{"compound": "In-Ga-Zn oxide (amorphous, 2:1:2 metal atomic ratio)", "system": "O atom (neighbours Ga at 1.80 Å (which has 4 O), Zn at 1.91 Å (4 O), Zn at 1.94 Å (4 O); 3.54 Å from the defect) at an O vacancy (charge +2; the missing O was bonded to 1 In and 3 Zn; nearest metals Zn at 1.8 Å, Zn at 2.7 Å, In at 3.1 Å, Zn at 3.5 Å and Ga at 3.6 Å)", "method": "r²SCAN", "remark": "not checked against measurements; a learned potential made the glass; includes a lasting rearrangement of the glass; without the cell's charged background, about 0.2 eV higher per unit of positive charge; with the core hole its sign may differ", "initial-state oxygen 1s core-electron binding energy minus its mean value in the film without defects [eV]": -0.36, "initial-state O 1s core-level binding energy shift relative to the same atom in the defect-free structure [eV]": -1.21}
{"compound": "a-In2O3", "system": "O atom (bonded to 4 In; 3.08 Å from the defect) at an O vacancy (charge 0; the missing O was bonded to 3 In; nearest metals In at 1.7 Å, In at 2.0 Å, In at 2.6 Å, In at 3.8 Å and In at 3.8 Å)", "method": "r²SCAN", "remark": "not checked against measurements; a learned potential made the glass; it may ionize in a larger cell; with the core hole its sign may differ", "initial-state oxygen 1s core-electron binding energy minus its mean value in the film without defects [eV]": 0.20, "initial-state O 1s core-level binding energy shift relative to the same atom in the defect-free structure [eV]": -0.06}
{"compound": "In-Ga-Zn oxide (amorphous, 5:1:6 metal atomic ratio)", "system": "O atom (bonded to 1 In, 1 Ga and 2 Zn; 2.95 Å from the defect) at interstitial H (charge +1; as a hydroxyl; nearest metals Zn at 2.5 Å, Zn at 2.6 Å, In at 2.7 Å, In at 3.0 Å and Zn at 3.3 Å)", "method": "r²SCAN", "remark": "not checked against measurements; a learned potential made the glass; without the cell's charged background, about 0.2 eV higher per unit of positive charge; with the core hole its sign may differ", "initial-state oxygen 1s core-electron binding energy minus its mean value in the film without defects [eV]": 0.18, "initial-state O 1s core-level binding energy shift relative to the same atom in the defect-free structure [eV]": -0.01}
{"compound": "amorphous Ga2O3", "system": "O atom (bonded to 4 Ga; to 3 Ga without the defect; 3.51 Å from the defect) at interstitial H (charge -1; as H on metal; nearest metals Ga at 1.6 Å, Ga at 2.3 Å, Ga at 2.6 Å, Ga at 2.7 Å and Ga at 3.1 Å)", "method": "r²SCAN", "remark": "not checked against measurements; a learned potential made the glass; usually not the lowest form at this charge; includes a lasting rearrangement of the glass; without the cell's charged background, about 0.2 eV higher per unit of positive charge; with the core hole its sign may differ", "initial-state oxygen 1s core-electron binding energy minus its mean value in the film without defects [eV]": 0.04, "initial-state O 1s core-level binding energy shift relative to the same atom in the defect-free structure [eV]": 0.01}